Simulation summary

Calculations on an O atom (bonded to 3 Ga; 2.64 Å from the defect) at interstitial H (charge +1; as a hydroxyl; nearest metals Ga at 2.3 Å, In at 2.5 Å, In at 2.5 Å, Ga at 2.7 Å and Ga at 2.9 Å) in amorphous oxide of In and Ga in the atomic ratio 1:2 with LAK on r2SCAN geometries (remark: such values missed their lab check; a learned potential made the glass) yield a quadrupole coupling C_Q of ¹⁷O of 4.76 MHz.